With r2SCAN, we obtain for Ti₃WC₄ (I4/mmm) a bulk modulus of 301 GPa.
With r2SCAN, we obtain for ordered Sc₁.₅In₀.₅N (P6₃/mmc) a bulk modulus of 130 GPa.
With r²SCAN+rVV10, we obtain for MgHgSeS (P3m1) a bulk modulus of 55 GPa.
Calculations on PbMg2O4 (Pbam) with r2SCAN yield a bulk modulus of 139 GPa.
Calculations on garnet-type Mn₃Al₂Ge₃O₁₂ with r²SCAN+U yield a bulk modulus of 158 GPa.
Calculations on PbCr2TeO8 (Cmmm) with r²SCAN+U yield a bulk modulus of 202 GPa.
With r2SCAN, we obtain for Ta₉VO₂₅ (I4̄) a bulk modulus of 186 GPa.
Calculations on Na2Sn (Cmcm) with r2SCAN yield a bulk modulus of 23 GPa.
With r2SCAN, we obtain for NaLi3Sr2Cd12 (P-6m2) a bulk modulus of 40 GPa.
With r²SCAN+rVV10, we obtain for LiMg₂GaSe₄ (I4̄2m) a bulk modulus of 45 GPa.
Calculations on ScB₃O₆ (Ibam) with r2SCAN yield a bulk modulus of 166 GPa.
With r2SCAN, we obtain for V6CoNi (Pm-3) a bulk modulus of 222 GPa.
Calculations on SmPd₂Ga₂ (I4/mmm) with r2SCAN yield a bulk modulus of 108 GPa.
Calculations on La₂SiO₅ (C2/c) with r²SCAN+rVV10 yield a bulk modulus of 80 GPa.
Calculations on Ti₂ReHg (Fm3̄m) with r²SCAN+rVV10 yield a bulk modulus of 186 GPa.
Calculations on ordered PdIn₀.₅Al₀.₅ (P4/mmm) with PBEsol yield a bulk modulus of 149 GPa.
With r²SCAN+rVV10, we obtain for Y₆Ir₅ (C2/m) a bulk modulus of 93 GPa.